First-principles data

We ran r2SCAN+rVV10 on rhombohedral Li3Zr4Pt4In3Sn (#160) and found that its bulk modulus B is 137 GPa. When orthorhombic La2HPO2 (#44) is calculated with r2SCAN+D4, the bulk modulus B is 68 GPa. When Al3B4 (R-3m) is calculated with LDA, the bulk modulus B is 167 GPa. When Cu3TiTa3O11 (R-3c) is calculated with r2SCAN+U, the bulk modulus B is 216 GPa. We ran r2SCAN on orthorhombic YAlSi (#63) and found that its bulk modulus B is 94 GPa. We ran r2SCAN on Mg6Ti2TaO5N4 (P-3m1) and found that its bulk modulus B is 202 GPa. We ran r2SCAN on tetragonal Li2CuIn2AlTe6 (#122) and found that its bulk modulus B is 35 GPa. When hexagonal TiTa4N6 (#182) is calculated with r2SCAN, the bulk modulus B is 299 GPa. We ran r2SCAN+U on monoclinic V2P2O7 (#15) and found that its bulk modulus B is 121 GPa. When tetragonal BeZnSnGeP4 (#82) is calculated with r2SCAN, the bulk modulus B is 82 GPa. We ran r2SCAN+rVV10 on tetragonal ordered Ga0.2Al0.8As (#82) and found that its bulk modulus B is 77 GPa. We ran r2SCAN+rVV10 on CuAu-ordered Ga2SbAs (P-4m2) and found that its bulk modulus B is 64 GPa.